| Formula | Symmetry | Functional | Result | experiment |
|---|---|---|---|---|
| tetragonal Ba3TiO5 | P4/ncc | r2SCAN meta-GGA | density 5.57 g/cm3; energy above the convex hull of competing phases -11 meV per atom; cohesive energy (E_coh) 5.95 eV atom⁻¹ | - |
| monoclinic Co3Pt | P2/c | r2SCAN meta-GGA | density 12.78 g/cm3; energy above the convex hull of competing phases 95 meV per atom; cohesive energy (E_coh) 4.99 eV atom⁻¹; D(EF) 0.76 per eV per atom | - |
| monoclinic Sr23SiO24 | Cm | r2SCAN meta-GGA | density 4.88 g/cm3; energy above the convex hull of competing phases 76 meV per atom; cohesive energy (E_coh) 5.27 eV atom⁻¹ | - |
| trigonal Co8Ga7Ge5 | P3m1 | r2SCAN meta-GGA | density 8.28 g/cm3; energy above the convex hull of competing phases 25 meV per atom | - |
| triclinic Ba4Sc7HfZr4AsS23 | P1 | r2SCAN+rVV10 | density 3.47 g/cm3; energy above the convex hull of competing phases 27 meV per atom; cohesive energy (E_coh) 5.68 eV atom⁻¹ | - |
| Ti2MnCu2Cd2 | I4/mmm | r2SCAN meta-GGA | density 7.84 g/cm3; energy above the convex hull of competing phases 27 meV per atom; cohesive energy (E_coh) 3.32 eV atom⁻¹; D(EF) 0.38 per eV per atom | - |
| orthorhombic LuCuO3 | Pnma | r2SCAN+U | density 8.76 g/cm3; energy above the convex hull of competing phases 72 meV per atom | - |
| tetragonal Cu2CdSiSe4 | I-42m | r2SCAN meta-GGA | density 5.41 g/cm3; energy above the convex hull of competing phases -2 meV per atom; cohesive energy (E_coh) 3.43 eV atom⁻¹ | - |
| tetragonal Li3GaAl2As2Te2Br2 | P-4m2 | r2SCAN+rVV10 | density 3.87 g/cm3; cohesive energy (E_coh) 3.46 eV atom⁻¹ | - |
| rhombohedral Mn5O8 | R-3m | r2SCAN+U | density 4.81 g/cm3 | Mn5O8 (phase not stated): density 4.85 g/cm³ (293 K) |
| trigonal Ca2HgSn3As2Se2 | P-3m1 | r2SCAN+rVV10 | density 5.73 g/cm3; energy above the convex hull of competing phases 167 meV per atom; cohesive energy (E_coh) 3.52 eV atom⁻¹ | - |
| rhombohedral Ta5CN4 | R-3m | r2SCAN meta-GGA | density 14.90 g/cm3; cohesive energy (E_coh) 7.84 eV atom⁻¹; D(EF) 0.106 per eV per atom | - |